First-principles data

formula	symmetry	case	method	result
Rb2PdF5	P4/mmm	+2.4% biaxial strain in the (100) plane	r²SCAN	electronic density of states near the Fermi level (within about 0.2 eV) 0.073 states/eV per atom; elastic strain energy 5.444 meV per atom; average in-plane normal stress (+ tensile, − compressive) 1.780 GPa
YAu2Ga3	P6/mmm	-	HSEsol	electronic density of states near the Fermi level (within about 0.2 eV) 0.252 states/eV per atom
Ta4Ti3	P6/mmm, #191	lattice parameters set to Ta4V3 values	MS1	electronic density of states near the Fermi level (within about 0.2 eV) 1.223 states/eV per atom
SrFe2SiP	I4mm, #107	-	r2SCAN+rVV10	electronic density of states near the Fermi level (within about 0.2 eV) 0.674 states/eV per atom